Computed values

Sn<sub>3</sub>(P<sub>2</sub>O<sub>7</sub>)<sub>2</sub> (P2<sub>1</sub>/c) by r2SCAN → occupation n_2p per O atom 5.0, occupied O 2p band centre relative to the VBM -3.74 eV